crystal & symmetry & system & method & ΔE$_{sub}$ [eV] \\
\hline
Ni$_{6}$PdFe & P$\bar{6}$m2 & platinum at the nickel position (site 1 of 2), 1 out of 18 & r2SCAN & -0.30 \\